First-principles data

r2SCAN+rVV10 predicts that monoclinic ZrO2, space group P21/c, with Si substituted on 6.25% of the cation sublattice (Zr30Si2O64 SQS supercell, one configuration, matched to the polar phase's (001) plane at -2% biaxial strain, own lowest-energy orientation) (remark: not checked against measurements; the monoclinic phase is strongly distorted) has an average clamped static dielectric constant of 19.0, an out-of-plane static permittivity at fixed strain, long axis along the film normal and twofold axis in plane of 17.2, a one third of the trace of the optical dielectric tensor of 4.76, a smallest principal value of εr^S (static) of 16.6, an intermediate principal value of the clamped static dielectric tensor of 18.3 and a maximum principal value of the clamped static dielectric tensor (constant strain) of 22.1.
r²SCAN gives Y-doped tetragonal (P42/nmc) HfO2 with Y on 6.25% of cation sites and compensating vacancies on 1.56% of O sites (relaxed lattice parameters and positions (zero stress), one Hf30Y2O63 SQS, no configurational averaging) (remark: the same calculation in r2SCAN+rVV10 missed its lab check; the tetragonal cell is distorted, and is tetragonal only on average; linear only in small fields; functionals disagree widely) an average clamped static dielectric constant of 31.0, a smallest principal value of εr^S (static) of 20.7, an intermediate principal value of the clamped static dielectric tensor of 33.3 and a maximum principal value of the clamped static dielectric tensor (constant strain) of 38.9.
r²SCAN predicts that Ca-doped tetragonal (P42/nmc) HfO2 with Ca on 3.12% of cation sites and compensating vacancies on 1.56% of O sites (Hf31CaO63 SQS supercell, one configuration, matched to the polar phase's (111) plane at -3% biaxial strain, own lowest-energy orientation) (remark: the same calculation in r2SCAN+rVV10 missed its lab check; the tetragonal cell is distorted, and is tetragonal only on average) has an average clamped static dielectric constant of 23.8, a clamped out-of-plane static dielectric constant, with the fourfold axis tilted about 55° from the normal of 24.5, a smallest principal value of εr^S (static) of 16.4, an intermediate principal value of the clamped static dielectric tensor of 26.3 and a maximum principal value of the clamped static dielectric tensor (constant strain) of 28.6.
r²SCAN predicts that Ba-doped tetragonal (P42/nmc) ZrO2 with Ba on 3.12% of cation sites and compensating vacancies on 1.56% of O sites (Zr31BaO63 SQS supercell, one configuration, matched to the polar phase's (111) plane at +2% biaxial strain, own lowest-energy orientation) (remark: the same calculation in r2SCAN+rVV10 missed its lab check; the tetragonal cell is distorted, and is tetragonal only on average) has an average clamped static dielectric constant of 36.4, a clamped out-of-plane static dielectric constant, with the fourfold axis tilted about 55° from the normal of 28.9, a smallest principal value of εr^S (static) of 22.7, an intermediate principal value of the clamped static dielectric tensor of 33.4 and a maximum principal value of the clamped static dielectric tensor (constant strain) of 53.1.
GGA-PBEsol predicts that tetragonal (P42/nmc) HfO2 with In on 12.5% of the cation sites and Ta on 12.5% of the cation sites (stress-free, one quasi-random Hf24In4Ta4O64 cell) (remark: the same calculation in r2SCAN+rVV10 missed its lab check; the tetragonal cell is distorted, and is tetragonal only on average) has an average clamped static dielectric constant of 60.8, a smallest principal value of εr^S (static) of 18.4, an intermediate principal value of the clamped static dielectric tensor of 43.0 and a maximum principal value of the clamped static dielectric tensor (constant strain) of 121.1.
r2SCAN+rVV10 predicts that tetragonal (P42/nmc) Hf0.5Zr0.5O2 with Mg on 3.12% of the cation sites and compensating vacancies on 1.56% of the O sites (clamped to the polar phase's (111) plane at -3% biaxial strain, in its own lowest orientation, one quasi-random Zr16Hf15MgO63 cell) (remark: this method missed its lab check; the tetragonal cell is distorted, and is tetragonal only on average) has an average clamped static dielectric constant of 24.8, a clamped out-of-plane static dielectric constant, with the fourfold axis tilted about 55° from the normal of 24.0, a smallest principal value of εr^S (static) of 16.8, an intermediate principal value of the clamped static dielectric tensor of 25.5 and a maximum principal value of the clamped static dielectric tensor (constant strain) of 32.2.
LDA gives tetragonal (P42/nmc) ZrO2 with La on 12.5% of the cation sites and compensating vacancies on 3.12% of the O sites (clamped to the polar phase's (001) plane at +2% biaxial strain, in its own lowest orientation, one quasi-random Zr28La4O62 cell) (remark: the same calculation in r2SCAN+rVV10 missed its lab check; the tetragonal cell is distorted, and is tetragonal only on average) an average clamped static dielectric constant of 31.5, a static relative permittivity perpendicular to the film plane, strain held fixed, 4-fold axis lying in the plane of 35.3, a smallest principal value of εr^S (static) of 24.5, an intermediate principal value of the clamped static dielectric tensor of 30.7 and a maximum principal value of the clamped static dielectric tensor (constant strain) of 39.4.
LDA gives Ruddlesden-Popper Sr5Ti4O13 ((001) film at +3% biaxial strain, space group Cmc21, the ideal Ruddlesden-Popper cell's axes a ≤ b, single domain at 0 K and fixed strain) (remark: the same calculation in r2SCAN+rVV10 missed its lab check; the cell is polar, so this may be a frozen ferroelectric's response) an average static permittivity ⟨εs⟩ of 47.4, a static dielectric constant εs normal to the film plane of 29.2, a static dielectric constant along a of 56.5, a static εr along b of 56.5 and a static dielectric tensor component εcc of 29.2.
r2SCAN+rVV10 predicts that polar o-HfO2 with 12.5% of the cations replaced by La and 3.12% of the O sites left vacant as compensation ((111) epitaxial film, 0% biaxial strain, alloy modeled by one Hf28La4O62 SQS) (remark: not checked against measurements) has an average clamped static dielectric constant of 23.6, a film k value (static, out-of-plane, fixed strain) of 23.2, a one third of the trace of the optical dielectric tensor of 4.67, a static k value along the long a-axis at fixed strain of 22.3, a strain-clamped static dielectric constant εbb of 23.8 and a static dielectric constant along the polar c axis at fixed strain of 24.8.
r²SCAN predicts that polar o-Hf0.5Zr0.5O2 with 6.25% of the cations replaced by Lu and 1.56% of the O sites left vacant as compensation ((111) epitaxial film, -2% biaxial strain, alloy modeled by one Hf15Zr15Lu2O63 SQS) (remark: not checked against measurements) has an average clamped static dielectric constant of 22.2, a film k value (static, out-of-plane, fixed strain) of 23.0, a one third of the trace of the optical dielectric tensor of 4.81, a static k value along the long a-axis at fixed strain of 19.2, a strain-clamped static dielectric constant εbb of 23.3 and a static dielectric constant along the polar c axis at fixed strain of 24.2.
LDA gives monoclinic (P21/c) ZrO2 with Ga on 6.25% of the cation sites and compensating vacancies on 1.56% of the O sites (clamped to the polar phase's (001) plane at -1% biaxial strain, in its own lowest orientation, one quasi-random Zr30Ga2O63 cell) (remark: not checked against measurements) an average clamped static dielectric constant of 19.1, an out-of-plane static permittivity at fixed strain, long axis along the film normal and twofold axis in plane of 16.4, a one third of the trace of the optical dielectric tensor of 5.25, a smallest principal value of εr^S (static) of 16.0, an intermediate principal value of the clamped static dielectric tensor of 20.2 and a maximum principal value of the clamped static dielectric tensor (constant strain) of 21.1.
r²SCAN gives Sr-doped monoclinic Hf0.5Zr0.5O2 (P21/c) with Sr on 3.12% of cation sites and charge-compensating vacancies on 1.56% of O sites (Zr16Hf15SrO63 SQS supercell, one configuration, matched to the polar phase's (111) plane at +3% biaxial strain, own lowest-energy orientation) (remark: not checked against measurements) an average clamped static dielectric constant of 20.4, a static ε^S33 in the film frame, long axis at ~55° and twofold axis at ~55° to the film normal, normal within the obtuse monoclinic angle of 20.9, a one third of the trace of the optical dielectric tensor of 4.76, a smallest principal value of εr^S (static) of 16.7, an intermediate principal value of the clamped static dielectric tensor of 21.4 and a maximum principal value of the clamped static dielectric tensor (constant strain) of 23.1.
r2SCAN+rVV10 with PBEsol's Born charges and ε∞ gives perovskite CaTiO3 ((001) film clamped to the lattice of LaNiO3, space group P21/m, pseudocubic axes a ≤ b, single domain at 0 K and fixed strain) (remark: this method missed its lab check; a very soft mode makes the permittivity uncertain normal to the film; functionals disagree over twofold along one direction; r2SCAN+rVV10 overestimates undoped CaTiO3's permittivity) an average static permittivity ⟨εs⟩ of 420, a static dielectric constant εs normal to the film plane of 570, a static dielectric constant along a of 330, a static εr along b of 358 and a static dielectric tensor component εcc of 570.
GGA-PBEsol predicts that Gd-doped monoclinic Hf0.5Zr0.5O2 (P21/c) with Gd on 12.5% of cation sites and charge-compensating vacancies on 3.12% of O sites (Hf14Zr14Gd4O62 SQS supercell, one configuration, matched to the polar phase's (001) plane at 0% biaxial strain, own lowest-energy orientation) (remark: not checked against measurements) has an average clamped static dielectric constant of 19.1, an out-of-plane static permittivity at fixed strain, long axis along the film normal and twofold axis in plane of 16.6, a one third of the trace of the optical dielectric tensor of 5.01, a smallest principal value of εr^S (static) of 16.4, an intermediate principal value of the clamped static dielectric tensor of 20.1 and a maximum principal value of the clamped static dielectric tensor (constant strain) of 20.9.
GGA-PBEsol gives rutile TiO2 ((100) film at -0.5% biaxial strain, space group Pnnm, the ideal rutile cell's axes, single domain at 0 K and fixed strain) (remark: the same calculation in r2SCAN+rVV10 missed its lab check; its symmetry isn't settled; undoped rutile TiO2 comes out much too soft) an average static permittivity ⟨εs⟩ of 500, a static dielectric constant εs normal to the film plane of 405, a static dielectric constant along a of 405, a static εr along b of 315 and a static dielectric tensor component εcc of 780.
LDA gives HfO2 in the tetragonal P42/nmc phase with 12.5% scandium and 12.5% tantalum substitution on the cation sublattice (relaxed lattice parameters and positions (zero stress), one Hf24Sc4Ta4O64 SQS, no configurational averaging) (remark: the same calculation in r2SCAN+rVV10 missed its lab check; the tetragonal cell is distorted, and is tetragonal only on average) an average clamped static dielectric constant of 36.9, a smallest principal value of εr^S (static) of 19.6, an intermediate principal value of the clamped static dielectric tensor of 34.6 and a maximum principal value of the clamped static dielectric tensor (constant strain) of 56.6.
r2SCAN+rVV10 predicts that P42/nmc HfO2 containing 12.5 cation% La, 6.25 cation% Ti and compensating vacancies on 3.12% of O sites (relaxed lattice parameters and positions (zero stress), one Hf26La4Ti2O62 SQS, no configurational averaging) (remark: this method missed its lab check; the tetragonal cell is distorted, and is tetragonal only on average) has an average clamped static dielectric constant of 30.4, a smallest principal value of εr^S (static) of 24.0, an intermediate principal value of the clamped static dielectric tensor of 26.0 and a maximum principal value of the clamped static dielectric tensor (constant strain) of 41.1.
HSE06 predicts that Zr-doped tetragonal HfO2 (P42/nmc, 50% cation substitution) with dopants sequentially filling adjacent cation planes perpendicular to the a axis of the polar phase (unstrained Hf16Zr16O64 supercell) (remark: the same calculation in r2SCAN+rVV10 missed its lab check; functionals disagree widely) has an average clamped static dielectric constant of 69.4, a smallest principal value of εr^S (static) of 17.7, an intermediate principal value of the clamped static dielectric tensor of 93.1 and a maximum principal value of the clamped static dielectric tensor (constant strain) of 97.4.
r2SCAN+rVV10 with PBEsol's Born charges and ε∞ gives Sc-doped SrTiO3 perovskite with 1 Sc on Ti sites and 1 interstitial hydrogen per 8 f.u. (most stable configuration found, fully relaxed, P1 symmetry, pseudocubic a ≤ b ≤ c, clamped single-domain values at 0 K) (remark: this method missed its lab check; a very soft mode makes the permittivity uncertain along one axis; the cell is polar, so this may be a frozen ferroelectric's response; omits the quantum motion that keeps real SrTiO3 non-polar) an average static permittivity ⟨εs⟩ of 268, a static dielectric constant along a of 123, a static εr along b of 620 and a static dielectric tensor component εcc of 60.9.
HSE06 predicts that m-phase ZrO2 (P21/c) containing calcium at 3.12% and niobium at 6.25% of all cations (relaxed lattice parameters and positions (zero stress), one Zr29Nb2CaO64 SQS, no configurational averaging) has an average clamped static dielectric constant of 20.2, a smallest principal value of εr^S (static) of 16.6, an intermediate principal value of the clamped static dielectric tensor of 21.1 and a maximum principal value of the clamped static dielectric tensor (constant strain) of 22.9.
LDA predicts that perovskite CaZrO3 ((110) film at +2% biaxial strain, space group Pnma, pseudocubic axes a ≤ b, single domain at 0 K and fixed strain) (remark: not checked against measurements) has an average static permittivity ⟨εs⟩ of 47.6, a static dielectric constant εs normal to the film plane of 29.5, a static dielectric constant along a of 28.8, a static εr along b of 28.8 and a static dielectric tensor component εcc of 85.1.
r²SCAN predicts that molybdenum-doped monoclinic HfO2, S.G. P21/c, cation-site fractions 12.5% Mo and 6.25% compensating vacancies (relaxed lattice parameters and positions (zero stress), one Hf26Mo4O64 SQS, no configurational averaging) has an average clamped static dielectric constant of 19.6, a smallest principal value of εr^S (static) of 16.0, an intermediate principal value of the clamped static dielectric tensor of 21.1 and a maximum principal value of the clamped static dielectric tensor (constant strain) of 21.8.
LDA gives polar orthorhombic (Pca21) Hf0.5Zr0.5O2 with La on 6.25% of the cation sites and compensating vacancies on 1.56% of the O sites ((111) film at +1% biaxial strain, one quasi-random Hf15Zr15La2O63 cell) (remark: not checked against measurements) an average clamped static dielectric constant of 24.9, a film k value (static, out-of-plane, fixed strain) of 24.4, a one third of the trace of the optical dielectric tensor of 5.29, a static k value along the long a-axis at fixed strain of 21.6, a strain-clamped static dielectric constant εbb of 26.3 and a static dielectric constant along the polar c axis at fixed strain of 26.8.
r2SCAN+rVV10 with PBEsol's Born charges and ε∞ predicts that the perovskite modification of SrZrO3 (film orientation: (110), biaxial strain: 0%, space group: P-1, axes: pseudocubic with a ≤ b, single domain, fixed strain, 0 K) (remark: not checked against measurements) has an average static permittivity ⟨εs⟩ of 34.5, a static dielectric constant εs normal to the film plane of 35.1, a static dielectric constant along a of 36.4, a static εr along b of 33.9 and a static dielectric tensor component εcc of 33.2.
LDA predicts that a periodic (100) heterostructure of rutile-structured TiO2 and SnO2 (1 and 3 cation planes in turn, stress-free, space group P2, the ideal rutile cell's axes, single domain at 0 K and fixed strain) (remark: the same calculation in r2SCAN+rVV10 missed its lab check; undoped rutile TiO2 comes out much too soft) has an average static permittivity ⟨εs⟩ of 18.0, a static permittivity ε⊥ perpendicular to the layers of 15.6, a static dielectric constant along a of 15.6, a static εr along b of 17.4 and a static dielectric tensor component εcc of 21.0.
r2SCAN+rVV10 gives Yb-doped monoclinic Hf0.5Zr0.5O2 (P21/c) with Yb on 18.8% of cation sites and charge-compensating vacancies on 4.69% of O sites (relaxed lattice parameters and positions (zero stress), one Hf13Zr13Yb6O61 SQS, no configurational averaging) (remark: the monoclinic phase is strongly distorted) an average clamped static dielectric constant of 17.8, a smallest principal value of εr^S (static) of 15.8, an intermediate principal value of the clamped static dielectric tensor of 18.0 and a maximum principal value of the clamped static dielectric tensor (constant strain) of 19.7.
GGA-PBEsol gives rutile TiO2 ((100) film clamped to the lattice of MoO2, space group C2, the ideal rutile cell's axes, single domain at 0 K and fixed strain) (remark: the same calculation in r2SCAN+rVV10 missed its lab check; undoped rutile TiO2 comes out much too soft) an average static permittivity ⟨εs⟩ of 107, a static dielectric constant εs normal to the film plane of 69.3, a static dielectric constant along a of 69.3, a static εr along b of 95.7 and a static dielectric tensor component εcc of 155.
r²SCAN gives polar o-ZrO2 with 3.12% of the cations replaced by Be and 1.56% of the O sites left vacant as compensation ((111) epitaxial film, +2% biaxial strain, alloy modeled by one Zr31BeO63 SQS) (remark: not checked against measurements; the polar phase is strongly distorted) an average clamped static dielectric constant of 29.8, a film k value (static, out-of-plane, fixed strain) of 31.6, a one third of the trace of the optical dielectric tensor of 4.91, a static k value along the long a-axis at fixed strain of 22.0, a strain-clamped static dielectric constant εbb of 31.1 and a static dielectric constant along the polar c axis at fixed strain of 36.4.
r²SCAN predicts that Ca-doped tetragonal (P42/nmc) Hf0.5Zr0.5O2 with Ca on 6.25% of cation sites and compensating vacancies on 3.12% of O sites (Hf15Zr15Ca2O62 SQS supercell, one configuration, matched to the polar phase's (001) plane at +2% biaxial strain, own lowest-energy orientation) (remark: the same calculation in r2SCAN+rVV10 missed its lab check; the tetragonal cell is distorted, and is tetragonal only on average) has an average clamped static dielectric constant of 36.3, a static relative permittivity perpendicular to the film plane, strain held fixed, 4-fold axis lying in the plane of 43.2, a smallest principal value of εr^S (static) of 24.7, an intermediate principal value of the clamped static dielectric tensor of 33.3 and a maximum principal value of the clamped static dielectric tensor (constant strain) of 50.8.
r2SCAN+rVV10 with PBEsol's Born charges and ε∞ gives perovskite SrTiO3 with 4 Ba for Sr in 8 formula units (one quasi-random cell, (001) film at -3% biaxial strain, space group P42mc, pseudocubic axes a ≤ b, single domain at 0 K and fixed strain) (remark: this method missed its lab check; for one orientation of the dopants; the cell is polar, so this may be a frozen ferroelectric's response; omits the quantum motion that keeps real SrTiO3 non-polar) an average static permittivity ⟨εs⟩ of 48.1, a static dielectric constant εs normal to the film plane of 22.5, a static dielectric constant along a of 60.9, a static εr along b of 60.9 and a static dielectric tensor component εcc of 22.5.
LDA gives monoclinic HfO2, space group P21/c, with Te substituted on 3.12% of the cation sublattice (relaxed lattice parameters and positions (zero stress), one Hf31TeO64 SQS, no configurational averaging) an average clamped static dielectric constant of 18.2, a smallest principal value of εr^S (static) of 15.0, an intermediate principal value of the clamped static dielectric tensor of 19.0 and a maximum principal value of the clamped static dielectric tensor (constant strain) of 20.5.
r2SCAN+rVV10 with PBEsol's Born charges and ε∞ predicts that rutile-phase TiO2 containing 1 Sc and 1 V in place of Ti atoms per 8 formula units (stress-free P1 phase, most stable arrangement tested, ideal rutile frame with a ≤ b, single-domain state at fixed strain and 0 K) (remark: this method missed its lab check; the cell is polar, so this may be a frozen ferroelectric's response; undoped rutile TiO2 comes out much too soft) has an average static permittivity ⟨εs⟩ of 62.7, a static dielectric constant along a of 55.5, a static εr along b of 58.7 and a static dielectric tensor component εcc of 73.7.